MoMnRuZn (F-43m, no. 216) (in the MoMnFeZn lattice) was studied in GGA-PBEsol, where its D(E) averaged from about 0.2 eV below to about 0.2 eV above E$_{F}$ equals 0.805 states/eV per atom, its Fermi-surface average of v$_{F}$ equals 2.565 10⁵ m/s, its spin polarization around the Fermi energy equals -64.37 % and its largest local magnetic moment (spin contribution) equals 0.782 Bohr magnetons.
Within GGA-PBEsol, Y$_{2}$Pt$_{4}$PbGa (P-3m1, no. 164) is found to have a D(E) averaged from about 0.2 eV below to about 0.2 eV above E$_{F}$ of 0.558 states/eV per atom.